First-principles data

With B2GP-PLYP-D3(BJ)//ωB97X-D3(BJ), we obtain for the gas-phase ion-pair formation e⁻ + MoCl3Br2 → MoCl3Br⁺ + Br⁻ + e⁻ (remark: not checked against measurements) a thermochemical threshold energy at 0 K of 6.74 eV.

Calculations on the gas-phase dissociative ionization e⁻ + SiCl3(NMe2) → SiCl2(NMe2) + Cl⁺ + 2 e⁻ with B2GP-PLYP-D3(BJ)//ωB97X-D3(BJ) (remark: not checked against measurements) yield a thermochemical threshold energy at 0 K of 17.54 eV.

Calculations on the gas-phase dissociative electron attachment e⁻ + AlH(nBu) → AlH⁻ + nBu with CCSD(T)//ωB97X-D3(BJ) (remark: not checked against measurements) yield a thermochemical threshold energy at 0 K of 1.53 eV.

With r²SCAN-D4//ωB97X-D3(BJ), we obtain for the gas-phase dissociative electron attachment e⁻ + ZnEt(NEt2) → ZnEt + NEt2⁻ (remark: not checked against measurements) a thermochemical threshold energy at 0 K of 2.22 eV.